Calculated properties

We ran r²SCAN+rVV10 on the (1 0 0) face of Sb2 Sn1 Te4 (No. 10) and found that its surface energy σ is 0.3 J/m^2. When Ni2 O6 Si1 (No. 162) is calculated with r²SCAN+U+rVV10, the effective hole mass mh* along the direction of smallest mass is 0.80 m₀, the mh* along the heaviest direction is 1.65 m₀, the energy separation between the VBM and the opposite-spin valence band edge is 0.00 eV and the VB1–VB2 splitting at the VBM is 0.74 eV. When Be2(BO3)(OH)·H2O (No. 1) is calculated with r²SCAN+rVV10, the average volume per atom is 8 Å3/atom. We ran phonons alone in r²SCAN, at 300 K on Ge4 Ni3 (No. 12) and found that its electron MFP at 300 K (r²SCAN, incl. SOC correction if any) is 6.3 nm and its phonon-limited electrical resistivity at 300 K (r2SCAN, including any spin-orbit correction) is 22.86 micro-ohm cm. We ran r2SCAN on Co4 Ge2 Mn1 V1 (No. 38) and found that its E_form is -0.2 eV/atom. We ran HSE06+D3 on Ga1 I1 Te1 (No. 31) and found that its theoretical electronic band gap is 2.2 eV. We ran HSE06 on As1 Cd1 (No. 61) and found that its theoretical direct band gap is 0.89 eV. When As2 Te2 W1 (No. 160) is calculated with HSE06 with spin-orbit coupling where it matters, at 300 K, the m*_DOS,h (HSE06) is 0.93 m₀. When Ba1 F4 O3 Ti2 (No. 12) is calculated with r²SCANh, the theoretical electronic band gap is 4.0 eV. When H1 Li1 Nb2 O3 Ta1 (No. 123) is calculated with r2SCAN, the bulk modulus K is 237 GPa. When indium antimonide-IV (No. 63) is calculated with Eliashberg theory (on r²SCAN's linear response, with PBEsol's spin-orbit correction), the clean-limit coherence length (r2SCAN, with any SOC correction) is 180 nm, the λ⟨ω²⟩ (r2SCAN, with any SOC correction) is 75 meV² and the r2SCAN logarithmically averaged phonon energy ħω_log, with the spin-orbit coupling correction if any is 6.9 meV. We ran HSE06 on Mg1 S2 (No. 205) and found that its average volume per atom is 19 Å3/atom.